HISS predicts that the oxygen vacancy with 2 adjacent Hf replaced by 2 Y near the interface between amorphous HfO2 and amorphous In2O3 (d_int = 0.0 Å (in a-HfO2, from interface #1)) (remark: one site in one model; shallow levels aren't counted) has a stable charge across the gap of amorphous In2O3 of 0.00 e.